DFT results

Within DFT (r2SCAN), Co7W (space group Fm-3m) is found to have a bare intraband plasma frequency ħω_p of 4.33 eV, an energy of the lowest plasmon mode of 12.10 eV, a localized surface plasmon resonance quality factor −ε1/ε2 at 633 nm of 0.13, a total solar absorptance of an opaque surface of 33 %, a T_lum (film thickness 10 nm) of 10 % and a mean imaginary dielectric constant ε₂ due to interband transitions at wavelengths of 800 to 2500 nm of 58.
Within DFT (r2SCAN), SnGa4Zn3Ca2 (space group P-4m2) is found to have a bare intraband plasma frequency ħω_p of 5.08 eV, a smallest principal Drude plasma energy ħω_p of 2.21 eV, an energy of the lowest plasmon mode of 13.08 eV, a total solar absorptance of an opaque surface of 38 %, a T_lum (film thickness 10 nm) of 15 % and an energy width ΔE of the hyperbolic window of 0.25 eV.
Ga5Rh4Nb (space group P4/mmm) was studied in DFT (r2SCAN), where its bare intraband plasma frequency ħω_p equals 3.92 eV, its smallest principal Drude plasma energy ħω_p equals 3.62 eV, its energy of the lowest plasmon mode equals 19.07 eV, its localized surface plasmon resonance quality factor −ε1/ε2 at 633 nm equals 0.04, its total solar absorptance of an opaque surface equals 43 % and its T_lum (film thickness 10 nm) equals 27 %.
Within DFT (r2SCAN), Ga4AgCu3La2 (space group P-4m2) is found to have a bare intraband plasma frequency ħω_p of 4.92 eV, a smallest principal Drude plasma energy ħω_p of 4.37 eV, an energy of the lowest plasmon mode of 12.93 eV, a localized surface plasmon resonance quality factor −ε1/ε2 at 633 nm of 0.41, a total solar absorptance of an opaque surface of 36 % and a T_lum (film thickness 10 nm) of 32 %.
AuCu2Ni (space group I-4m2) was studied in DFT (r2SCAN), where its bare intraband plasma frequency ħω_p equals 6.05 eV, its smallest principal Drude plasma energy ħω_p equals 5.93 eV, its localized surface plasmon resonance quality factor −ε1/ε2 at 633 nm equals 0.37, its total solar absorptance of an opaque surface equals 34 %, its T_lum (film thickness 10 nm) equals 24 % and its energy width ΔE of the hyperbolic window equals 0.00 eV.
Within DFT (r2SCAN), Cu2Pd9Mg (space group P4/mmm) is found to have a bare intraband plasma frequency ħω_p of 5.52 eV, a smallest principal Drude plasma energy ħω_p of 5.20 eV, a localized surface plasmon resonance quality factor −ε1/ε2 at 633 nm of 0.71, a total solar absorptance of an opaque surface of 28 %, a T_lum (film thickness 10 nm) of 25 % and an energy width ΔE of the hyperbolic window of 0.00 eV.
InZnZr (space group Amm2) was studied in DFT (r2SCAN), where its bare intraband plasma frequency ħω_p equals 3.90 eV, its smallest principal Drude plasma energy ħω_p equals 3.11 eV, its energy of the lowest plasmon mode equals 13.88 eV, its total solar absorptance of an opaque surface equals 46 %, its T_lum (film thickness 10 nm) equals 27 % and its energy width ΔE of the hyperbolic window equals 0.00 eV.